compound  symmetry  system  method  result  experimental value
CrRh2Ni9  P4/mmm  -  LDA  N(E) within ~0.4 eV of EF 1.847 states/eV per atom; near-EF spin polarization 7.46 %; highest spin moment of any atom 1.736 Bohr magnetons  -
FeB-type MnB  No. 62  +1.5% uniaxial strain along [010]  LDA  net magnetization 0.79 μB/atom  unstrained MnB (Pnma): saturation moment per atom = 0.96 μB (0 K)
VHf3O8  No. 115  -  r2SCAN  net magnetization 0.08 μB/atom  -
Cu2Ba2Te2Se  No. 12  -  HSE06  ρ 5.236 g cm⁻³; average nearest-neighbour interatomic distance 2.701 Å; lattice constant a 14.72 Å; cell parameter along the b axis 4.589 Å; c 7.076 Å; β angle of the conventional unit cell 102.4 deg  -
Cd3AuCa  No. 107  -  HSE12+SOC  N(E) within ~0.2 eV of EF 0.416 states/eV per atom  -
Ca2YSe3  P-3m1  on the lattice of Ca2YS3  HSE06  N(E) within ~0.2 eV of EF 0.186 states/eV per atom; VRH shear modulus G 52.38 GPa; VRH-averaged elastic modulus E 133.6 GPa; C11 166.4 GPa; C12 53.38 GPa; C13 77.66 GPa  -
Cu7Ni5  No. 156  -2.4% biaxial strain in the (0001) plane  PBEsol  net magnetization 0.14 μB/atom  -
IrSbTe  P21/c  -  r2SCAN  formation energy -0.50 eV per atom  -